DFT results

Formula, Case, Functional, Remark, Result
oxidation of the Ge–Si bond in the SiGe cluster model Ge(GeH₃)₂(OH)-SiH₃ by H₂O₂ in aqueous solution, "microsolvated by 3 additional H2O, c(etchant) = 1 mol/L, oxidation in multiple steps", ωB97M-V/C-PCM//B3LYP-D4, this method missed its lab check; the change with temperature is unreliable; ωB97M-V's barriers for Ge and SiGe are far above those from measured etch rates, "log10 of the Eyring rate per bond in s⁻¹ (80 °C, 1 mol/L of etchant) -2.4"
Si(001)–HfO₂ interface, O atom (bonded to 3 Hf at 2.01 to 2.18 Å; 3.7 Å from the defect's centre; 3.1 Å into the amorphous HfO2 from the interface) at an O vacancy (charge +1; spin moment 1 μB; 0.9 Å into the amorphous HfO2 from the interface) in a stack, HSE06 ΔSCF, atoms' shifts narrowly missed their lab check; one small model of the interface; the mean of any spin-split line, core-level O 1s binding-energy shift (relative to the mean line inside the amorphous HfO2 without the defect) 0.31 eV
B2 on Ru(0001), -, rev-vdW-DF2, this method missed its lab check, formation energy (against BH3(g) and H2(g)) -2.46 eV
periclase (magnesium oxide), "Mg vacancy, charge -1, spin 1/2, about C4v symmetry, nucleus: Mg with 6 O at 2.01 to 2.22 Å, 2.22 Å from the atom with the most spin", PBEsol on HSE06 geometries, "HSE06, which gave the structure, may spread the hole too far", quadrupole coupling eQVzz/h of ²⁵Mg 2.33 MHz; net spin on the atom (in its Voronoi cell) 0.006 electrons